DFT results

Calculations on monoclinic Br2Cl2CsOV [C2] with WC (remark: doubtful: the cell and its end members may not have kept one structure) yield a mixing energy relative to CsVOCl4 and CsVOBr4 in the C2 structure of -0.357 meV/atom.